Crystal, Case, Theory, Remark, Ir-Ir bond length (min) [Å], Length of the longest iridium–iridium bond [Å], Bond length between surface Ir and adsorbate B [Å]
clean Ir(111) surface, "surface Ir atom (bonded to 9 Ir, and to B of the adsorbate; 0.1 Å above the adsorbate-free surface's top heavy atom; one of 2 alike) beside the adsorbed product of the step BCl3 → BCl2* + Cl*, adsorbed at an areal density of 0.98/nm²", r²SCAN+rVV10, the product may have lower forms, 2.71, 2.77, 2.13